DFT results

DD-r²SCAN run on rhombohedral LaAlO3 in #167, Mg substitutional on Al (Mg_Al), μ_tot(q = +1) = 2 μB, μ_tot(q = 0) = 1 μB (remark: such values missed their lab check) finished: effective harmonic phonon energy of the q = +1 potential energy curve in the +1/0 configuration coordinate diagram = 28 meV, E(q = 0, Req of q = +1) − E(q = 0, Req of q = 0) = 1.42 eV, dimensionless Huang–Rhys coupling constant S for the defect relaxing in charge state 0 from its charge +1 geometry = 36, effective harmonic phonon energy of the q = 0 potential energy curve in the +1/0 configuration coordinate diagram = 34 meV, emission FWHM at 0 K for electron capture in charge state +1 = 0.63 eV
hybrid DFT (HSE06) run on α-quartz SiO2, F-vacancy pair (F_O–V_O), total spin moment of 1 μB in the +2 charge state and 0 μB in the +1 charge state, with a metastable structure in the +2 charge state (remark: one charge is never the lowest (negative U); the pair isn't bound at some charges; such values missed their lab check) finished: effective harmonic phonon energy of the q = +2 potential energy curve in the +2/+1 configuration coordinate diagram = 25 meV, E(q = +1, Req of q = +2) − E(q = +1, Req of q = +1) = 2.77 eV, dimensionless Huang–Rhys coupling constant S for the defect relaxing in charge state +1 from its charge +2 geometry = 56, effective harmonic phonon energy of the q = +1 potential energy curve in the +2/+1 configuration coordinate diagram = 46 meV, emission FWHM at 0 K for electron capture in charge state +2 = 0.80 eV
DFT (r2SCAN) run on cubic ZnSe, native Se interstitial (Se_i), μ_tot(q = +1) = 1 μB, μ_tot(q = 0) = 0 μB (remark: such values missed their lab check) finished: effective harmonic phonon energy of the q = +1 potential energy curve in the +1/0 configuration coordinate diagram = 11 meV, E(q = 0, Req of q = +1) − E(q = 0, Req of q = 0) = 0.34 eV, dimensionless Huang–Rhys coupling constant S for the defect relaxing in charge state 0 from its charge +1 geometry = 23, effective harmonic phonon energy of the q = 0 potential energy curve in the +1/0 configuration coordinate diagram = 13 meV, emission FWHM at 0 K for electron capture in charge state +1 = 0.17 eV
DFT (r2SCAN) run on MgO in Fm-3m, interstitial O, net spin 1 μB at charge +1 and 0 μB at charge 0 (remark: such values missed their lab check) finished: effective harmonic phonon energy of the q = +1 potential energy curve in the +1/0 configuration coordinate diagram = 47 meV, E(q = 0, Req of q = +1) − E(q = 0, Req of q = 0) = 0.95 eV, dimensionless Huang–Rhys coupling constant S for the defect relaxing in charge state 0 from its charge +1 geometry = 13, effective harmonic phonon energy of the q = 0 potential energy curve in the +1/0 configuration coordinate diagram = 63 meV, emission FWHM at 0 K for electron capture in charge state +1 = 0.64 eV
HISS run on bixbyite In2O3, F-H pair (F_i–H_i), μ_tot(q = +1) = 1 μB, μ_tot(q = 0) = 0 μB (remark: such values missed their lab check) finished: effective harmonic phonon energy of the q = +1 potential energy curve in the +1/0 configuration coordinate diagram = 25 meV, E(q = 0, Req of q = +1) − E(q = 0, Req of q = 0) = 1.31 eV, dimensionless Huang–Rhys coupling constant S for the defect relaxing in charge state 0 from its charge +1 geometry = 41, effective harmonic phonon energy of the q = 0 potential energy curve in the +1/0 configuration coordinate diagram = 29 meV, emission FWHM at 0 K for electron capture in charge state +1 = 0.52 eV
DFT (r2SCAN) run on InGaZnO4 in P2/m, Li on Zn's site next to Li on Zn's site, with its cations ordered, net spin 1 μB at charge -1 and 0 μB at charge -2 (remark: the pair isn't bound at some charges; such values missed their lab check) finished: effective harmonic phonon energy of the q = -1 potential energy curve in the -1/-2 configuration coordinate diagram = 20 meV, E(q = -2, Req of q = -1) − E(q = -2, Req of q = -2) = 1.39 eV, dimensionless Huang–Rhys coupling constant S for the defect relaxing in charge state -2 from its charge -1 geometry = 40, effective harmonic phonon energy of the q = -2 potential energy curve in the -1/-2 configuration coordinate diagram = 31 meV
hybrid DFT (HSE06) run on monoclinic HfO2 in P21/c, In on Hf's site next to interstitial H, net spin 1 μB at charge +1 and 0 μB at charge 0 (remark: such values missed their lab check) finished: effective harmonic phonon energy of the q = +1 potential energy curve in the +1/0 configuration coordinate diagram = 28 meV, E(q = 0, Req of q = +1) − E(q = 0, Req of q = 0) = 1.54 eV, dimensionless Huang–Rhys coupling constant S for the defect relaxing in charge state 0 from its charge +1 geometry = 43, effective harmonic phonon energy of the q = 0 potential energy curve in the +1/0 configuration coordinate diagram = 32 meV, emission FWHM at 0 K for electron capture in charge state +1 = 0.63 eV
HISS run on 3C-SiC in F-43m, Al on Si's site, net spin 1 μB at charge 0 and 0 μB at charge -1 (remark: such values missed their lab check) finished: effective harmonic phonon energy of the q = 0 potential energy curve in the 0/-1 configuration coordinate diagram = 56 meV, E(q = -1, Req of q = 0) − E(q = -1, Req of q = -1) = 0.56 eV, dimensionless Huang–Rhys coupling constant S for the defect relaxing in charge state -1 from its charge 0 geometry = 7.1, effective harmonic phonon energy of the q = -1 potential energy curve in the 0/-1 configuration coordinate diagram = 74 meV, emission FWHM at 0 K for electron capture in charge state 0 = 0.51 eV
HISS run on zinc-blende GaSb, antisite Ga on the Sb sublattice (Ga_Sb), μ_tot(q = -1) = 1 μB, μ_tot(q = -2) = 0 μB (remark: such values missed their lab check) finished: effective harmonic phonon energy of the q = -1 potential energy curve in the -1/-2 configuration coordinate diagram = 12 meV, E(q = -2, Req of q = -1) − E(q = -2, Req of q = -2) = 0.17 eV, dimensionless Huang–Rhys coupling constant S for the defect relaxing in charge state -2 from its charge -1 geometry = 9.5, effective harmonic phonon energy of the q = -2 potential energy curve in the -1/-2 configuration coordinate diagram = 18 meV, emission FWHM at 0 K for electron capture in charge state -1 = 0.14 eV
hybrid DFT (HSE06) run on zinc-blende GaAs in #216, Pt in an interstitial position (Pt_i), μ_tot(q = +1) = 1 μB, μ_tot(q = 0) = 0 μB (remark: such values missed their lab check) finished: effective harmonic phonon energy of the q = +1 potential energy curve in the +1/0 configuration coordinate diagram = 9 meV, E(q = 0, Req of q = +1) − E(q = 0, Req of q = 0) = 0.27 eV, dimensionless Huang–Rhys coupling constant S for the defect relaxing in charge state 0 from its charge +1 geometry = 25, effective harmonic phonon energy of the q = 0 potential energy curve in the +1/0 configuration coordinate diagram = 11 meV, emission FWHM at 0 K for electron capture in charge state +1 = 0.12 eV
DD-r²SCAN run on rutile TiO2, Al substitutional on Ti (Al_Ti), μ_tot(q = 0) = 1 μB, μ_tot(q = -1) = 0 μB (remark: depends on the cell's size; such values missed their lab check) finished: effective harmonic phonon energy of the q = 0 potential energy curve in the 0/-1 configuration coordinate diagram = 25 meV, E(q = -1, Req of q = 0) − E(q = -1, Req of q = -1) = 1.44 eV, dimensionless Huang–Rhys coupling constant S for the defect relaxing in charge state -1 from its charge 0 geometry = 45, effective harmonic phonon energy of the q = -1 potential energy curve in the 0/-1 configuration coordinate diagram = 28 meV, emission FWHM at 0 K for electron capture in charge state 0 = 0.53 eV
DFT (r2SCAN) run on wurtzite GaN, As-B pair (As_N–B_Ga), μ_tot(q = +2) = 0 μB, μ_tot(q = +1) = 1 μB (remark: one charge would lose its carrier to a band; such values missed their lab check) finished: effective harmonic phonon energy of the q = +2 potential energy curve in the +2/+1 configuration coordinate diagram = 27 meV, E(q = +1, Req of q = +2) − E(q = +1, Req of q = +1) = 1.85 eV, dimensionless Huang–Rhys coupling constant S for the defect relaxing in charge state +1 from its charge +2 geometry = 44, effective harmonic phonon energy of the q = +1 potential energy curve in the +2/+1 configuration coordinate diagram = 40 meV, emission FWHM at 0 K for electron capture in charge state +2 = 0.50 eV